Simulation summary

Task: estimate the HSE06 at r²SCAN's lattice result for the nitrogen-hydrogen pair (N_{O}–H_{i}) in hexagonal La2O3 (charge 0, at a 6-fold site of O, C3v symmetry, local vibrational mode: the 2nd highest of 2, a bend or wag of H across its bond to N, 2-fold degenerate).
Answer: harmonic wavenumber 783 cm-1

Q: What does r²SCAN give for Ge2LaRh [Cmcm, No. 63] (after r2SCAN structural relaxation, unit cell with c < a < b)?
A: The product ρλ of resistivity and mean free path (constant mean free path, along a) is 12.4 ×10⁻¹⁶ Ω m², the product ρλ of resistivity and mean free path (constant mean free path, along b) is 43.3 ×10⁻¹⁶ Ω m², the product ρλ of resistivity and mean free path (constant mean free path, along c) is 10.2 ×10⁻¹⁶ Ω m² and the product ρλ of resistivity and mean free path (constant mean free path, from the conductivity's mean over directions) is 14.9 ×10⁻¹⁶ Ω m².

Task: estimate the PBE0-D3(BJ)//ωB97X-D3(BJ) result for the gas-phase dissociative ionization e⁻ + BMe(PH3) → BMe⁺ + PH3 + 2 e⁻ (remark: not checked against measurements; a ground state's spin is unsure).
Answer: thermochemical threshold energy at 0 K 9.21 eV

Task: estimate the r²SCAN+rVV10//rev-vdW-DF2 result for CHCHNH adsorbed on Ni/Si-terminated NiSi(010) (axes b < a < c) (remark: the same calculation in rev-vdW-DF2 missed its lab check).
Answer: formation energy (against CH4(g), NH3(g) and H2(g)) 1.46 eV

Q: What does HSE06 on r²SCAN geometries give for an O atom (bonded to 1 In, 1 Ga and 1 Zn; 2.37 Å from the defect) at interstitial H (charge -1; as a hydroxyl; nearest metals Zn at 2.5 Å, In at 2.7 Å, In at 2.7 Å, Zn at 3.1 Å and In at 3.3 Å) in low-density a-InGaZnO4 (ρ = 5.24 g/cm³) (remark: such values missed their lab check; a learned potential made the glass; it may ionize in a larger cell; metals trap two of the electrons, and in HSE06 such forms are almost never as stable as charge +1; includes a lasting rearrangement of the glass)?
A: The quadrupole coupling C_Q of ¹⁷O is 4.89 MHz.

Q: What does LDA give for tetragonal (P42/nmc) ZrO2 with Ca on 3.12% of the cation sites and compensating vacancies on 1.56% of the O sites (clamped to the polar phase's (111) plane at +2% biaxial strain, in its own lowest orientation, one quasi-random Zr31CaO63 cell) (remark: the same calculation in r2SCAN+rVV10 missed its lab check; the tetragonal cell is distorted, and is tetragonal only on average)?
A: The mean static permittivity (at fixed strain) is 44.8, the static permittivity normal to the film (at fixed strain, with its fourfold axis at about 55° to the film's normal) is 29.2, the lowest principal static permittivity (at fixed strain) is 21.7, the middle principal static permittivity (at fixed strain) is 38.9 and the highest principal static permittivity (at fixed strain) is 73.8.

Task: estimate the PBE0-D3(BJ)//ωB97X-D3(BJ) result for the gas-phase ion-pair formation e⁻ + Ni(CO)3(NCMe) → Ni(CO)3⁻ + MeCN⁺ + e⁻ (NCMe: acetonitrile) (remark: not checked against measurements; the double hybrid and the other functionals disagree).
Answer: thermochemical threshold energy at 0 K 11.18 eV

Task: estimate the r²SCAN+rVV10 result for the band of the skeletal bend at CH bonded to two C and Hf (mixed with the skeletal bend at Hf bonded to five C and three N; bend of CH bonded to two C and Hf; the higher in wavenumber of 2 such; 2 modes per cell) at the reacting site after the step N-H* + HfCp(NMe2)3 → N-Hf(C5H5)(NMe2)2* + HNMe2 on β-Si3N4(0001) with 6.0 NH2/nm² and 6.0 NH/nm² (computational cell 1.5 nm² in area) (remark: the product may have lower forms).
Answer: share of the named motion in the band 56 %

Task: estimate the rev-vdW-DF2 on r²SCAN+rVV10 geometries result for one CO2 molecule in BPSG (Si28B6P4O75 model, Si:B:P = 14:3:2) (remark: not checked against measurements; the glass is a bond-switching model).
Answer: solution energy at the lowest site (from the free gas, negative if bound, median over 5 cells) -0.38 eV

Task: estimate the PW6B95-D3(BJ)//ωB97X-D3(BJ) result for the addition MoOCl4(g) + H2(g) → MoH(OH)Cl4(g) (remark: not checked against measurements).
Answer: reaction enthalpy at 298 K 70.1 kJ/mol

Task: estimate the LAK + a wind-force scattering model result for the exchange of a solute Mo atom with a neighboring Ru vacancy in Ru [P6_3/mmc, No. 194] (2.7 Å hop along (1, 1, 0) in fractional coordinates) (remark: the same calculation in r2SCAN missed its lab check; its sign is often wrong in transition metals).
Answer: electron-wind coefficient K, the wind's effective charge times the resistivity (negative if pushed along the electron flow) (current along the jump) 175 μΩ cm

Q: What does RPBE give for a cluster of 5 Ru atoms on the bare RuO2(110) surface (lowest-energy structure found, unreacted with the surface) (remark: the same calculation in r2SCAN+rVV10 missed its lab check; the slab's magnetism may be an artefact)?
A: The binding energy per atom against isolated adatoms (positive if bound) is 1.39 eV, the energy to detach one atom as an isolated adatom is 1.78 eV, the energy per atom relative to the bulk metal is 1.57 eV and the binding energy per atom against free atoms (positive if bound) is 4.41 eV.

Task: estimate the PBEsol ΔSCF on r²SCAN+rVV10 geometries result for an N atom (bonded to 2 C and Zr; N-C 1.37 to 1.45 Å, N-Zr 2.15 Å; one of 2 alike) of intact adsorbed ZrCp(NMe2)3 on Ir(111)-(2×2)-O (θ = 1/4, fcc sites) (surface concentration Γ = 0.98 nm⁻²) (remark: not checked against measurements).
Answer: core-level N 1s binding-energy shift (relative to N bonded to 2 C and Zr in gaseous ZrCp(NMe2)3, after adding the adsorbate-free surface's work function) 0.20 eV

Q: What does optB88-vdW//rev-vdW-DF2 give for the reaction 3 Rh(CH2CHCH2)(CO)2(g) + 2 Si2H6(g) → Rh3Si4(s) + 3 CH3CHCH2(g) + 6 CO(g) + 9/2 H2(g) (remark: this method missed its lab check, putting depositions too far uphill)?
A: The electronic reaction energy is -3.42 eV, the reaction free energy with each gas at 1 bar (200 °C) is -8.58 eV, the reaction free energy with each gas at 1 bar (300 °C) is -9.59 eV and the reaction free energy with each gas at 1 bar (400 °C) is -10.60 eV.

Task: estimate the r²SCAN result for C49 TiSi2 [Cmcm] (remark: not checked against measurements).
Answer: squared Drude plasma energy (along a) 13.3 eV², squared Drude plasma energy (along b) 5.24 eV² and squared Drude plasma energy (along c) 14.4 eV²

Task: estimate the transition-state theory on optB88-vdW//r²SCAN+rVV10 result for the reaction MoO2Cl2 → MoO2Cl* + Cl* at a full inhibitor layer of C6H6 (bound by C6H6 → C6H5* + ½ H2; 2.6 per nm²) on bare Mo(110) (1.54 nm² cell, gas at 10 Pa) (remark: not checked against measurements; from a constrained structure, not a true saddle; the inhibitors move aside, over an unknown barrier; the rate leaves out the wait in a deeper state, so may be far too fast; the top may be a constrained point on the way into the layer; with estimated vibrations).
Answer: Arrhenius activation energy of the reaction from the adsorbed state (400 °C) 0.60 eV, log10 of the rate constant of the reaction from the adsorbed state in s⁻¹ (400 °C) 9.1, log10 of the reverse rate constant in s⁻¹ (400 °C) -1.0 and log10 of the reaction probability per collision (400 °C) 0.0